Computed values

cyclo[CH2CH2CH2CH2CH2CH2CHCH]* → cyclo[CH2CH2CH2CHCH2CH2CHCH]* + H* on Ru(0001)
functional: r2SCAN+rVV10//rev-vdW-DF2
remark: the same calculation in rev-vdW-DF2 missed its lab check
E_TS − E_IS, with the adsorbed reactant as initial state: 0.72 eV
TS energy vs. gas-phase reactant: -1.54 eV

reaction Mo((CH3)3CN)Cl* → MoCl* + (CH3)3CN* on Mo(110)
functional: RPBE//rev-vdW-DF2
remark: the saddle is mainly another motion than the bond's breaking
E_TS − E_IS, with the adsorbed reactant as initial state: 0.59 eV